First-principles data

## Ga (elemental gallium) (R-3m), (0001) biaxial strain, ε = -2.25%
SCAN results
mean density of states in a window of roughly ±0.4 eV centred on EF: 0.228 states/eV per atom

## FeRh2Te4 (P-1)
HISS results
mean density of states in a window of roughly ±0.4 eV centred on EF: 0.292 states/eV per atom
highest spin moment of any atom: 2.754 Bohr magnetons

## Cu12Ga3Ge (Fmm2)
r2SCAN meta-GGA results
mean density of states in a window of roughly ±0.4 eV centred on EF: 0.288 states/eV per atom

## CoIn12Ni (I4/mmm)
DFT (PBEsol) results
mean density of states in a window of roughly ±0.4 eV centred on EF: 0.547 states/eV per atom